compound, symmetry, case, theory, remark, result
InAl₂NP₂, I4̄m2, -, PBE, doubtful: the gap is so narrow that the bands may be inverted, direction-averaged hole mass mh (harmonic mean) 0.164 m_0
potassium tetrafluoromanganate(II), I4/mmm, +1% biaxial strain in the (001) plane, PBEsol, -, magnetic moment 0.00 μB/atom
Ag₂Cu₃Al₅ intermetallic, C2/m, +4.5% shear strain between [001] and [010], EAM (force field), doubtful: it relaxed to a cell whose proportions differ from the given one's by over 8%, ΔE vs. the undeformed cell 2.034 meV/atom; shear stress component 0.827 GPa
LuAP, R3m, -, HSE06, -, computed VBM–CBM gap 5.55 eV
yttrium aluminum nitride (YAlN₂), P4/mmm, -, rVV10, without LO-TO splitting, top zone-centre optical mode 587 cm-1
indium aluminum arsenide (In₂AlAs₃), P3m1, -3.6% uniaxial strain along [11-20], PBEsol, -, ΔE vs. the undeformed cell 9.559 meV/atom; uniaxial stress (tension positive) -3.160 GPa
tetragonal tungsten(VI) oxide, P4/nmm, -4.5% biaxial strain in the (110) plane, PBEsol, without LO-TO splitting, top zone-centre optical mode 1195 cm-1
Cd₅Se₂Te₃, I4̄m2, -, PBEsol, -, cell volume per atom 31.7 Å³/atom
barium cuprate, Pmma, -, MACE-MPA-0 (machine-learned potential), -, "polycrystalline shear modulus in the Voigt-Reuss-Hill approximation 31.45 GPa; VRH Young's modulus 83.82 GPa; E − E(Cmcm) 89.69 meV/atom; polycrystalline Poisson's ratio ν (Hill average) 0.333; polycrystalline longitudinal sound velocity 4.599 km/s; speed of sound (shear waves, polycrystal) 2.304 km/s"
trigonal Te, P3121, +1.2% uniaxial strain along [1-100], PBE, -, ΔE vs. the undeformed cell 0.237 meV/atom; uniaxial stress (tension positive) 0.199 GPa
delafossite copper indium oxide, -, +2.25% biaxial strain in the (11-20) plane, r²SCAN, -, ΔE vs. the undeformed cell 11.91 meV/atom; half-trace of the in-plane stress tensor (compression negative) 6.097 GPa
tin cadmium selenide (SnCd₂Se₃), I4/mmm, -1.2% biaxial strain in the (100) plane, PW91, -, computed VBM–CBM gap 0.00 eV